Calculated properties

| formula | symmetry | case | theory | remark | result |
|---|---|---|---|---|---|
| titanium molybdenum nitride (TiMoN) | No. 129 | (100) facet, 7.6 Å slab | MS1 | doubtful: it includes the strain energy of another functional's geometry | surface energy 2.80 J m⁻² |
| intermetallic V2Fe5Pt | No. 21 | - | r2SCAN | doubtful: it includes the strain energy of another functional's geometry | excess enthalpy over a mechanical mixture of I4/mmm VPt3 and I4/mmm VFe3 4.729 meV/atom |
| molybdenum tin sulfide (MoSn4S10) | No. 12 | 2D sheet, 1 ML | SevenNet-0 (machine-learned potential) | doubtful: it includes the strain energy of another functional's geometry | enthalpy of formation -0.45 eV per atom |
| Zr2PS2 | No. 166 | 2D sheet, 1 ML | r2SCAN | - | vacuum work function 5.54 eV |
| tantalum molybdenum chromium nitride (TaMo2CrN2) | No. 99 | substitutional Nb on the Ta site (Nb_Ta), substituted fraction x = 1/4 | PBEsol+DMFT | - | largest screened d-shell local moment in the paramagnetic phase 1.972 Bohr magnetons; max. d-shell μ_inst 2.587 Bohr magnetons |
| V5Ru2Fe | I4/mmm | (100) surface, 8.3 Å film | HSE06 | - | D(E) averaged from about 0.2 eV below to about 0.2 eV above EF 0.605 states/eV per atom |
| (100) ZnIn2GeN4 surface | No. 121 | 7.1 Å slab | PBEsol | - | vacuum work function 5.78 eV |
| (001) intermetallic Ru2Ni surface | No. 63 | 8.4 Å slab | HSE06 | - | D(E) averaged from about 0.2 eV below to about 0.2 eV above EF 0.634 states/eV per atom |
| (010) Al2BAs3 surface | No. 44 | 5.7 Å slab | HSE12 | doubtful: it includes the strain energy of another functional's geometry | surface energy 1.15 J m⁻² |
| HgGa4Sb4Se | R3m | Ge substituting for Ga (site 4 of 4), 1 in 16 | r2SCAN | - | substitution energy 1.20 eV |
| (100) intermetallic Co2Zn2Ga surface | No. 127 | 8.8 Å slab | AM05 | doubtful: it includes the strain energy of another functional's geometry | surface energy 2.29 J m⁻² |
| A15 V3Pt | No. 223 | substitutional Fe on the Pt site (Fe_Pt), substituted fraction x = 1/8 | HSE06 | doubtful: it includes the strain energy of another functional's geometry | substitution energy 2.40 eV |